We ran LAK on r2SCAN geometries on a Zn atom (bonded to 4 O; to 5 O without the defect; 2.91 Å from the defect) at an O vacancy holding two H (charge +2; as one H on metal and a hydroxyl; the missing O was bonded to 2 In and 2 Zn; nearest metals In at 2.0 Å, In at 2.2 Å, Zn at 2.2 Å, Zn at 2.3 Å and Ga at 3.4 Å) in amorphous InGaZnO4 of low density (5.24 g/cm³) (remark: such values missed their lab check; a learned potential made the glass) and found that its ⁶⁷Zn quadrupolar coupling constant C_Q is -24.7 MHz.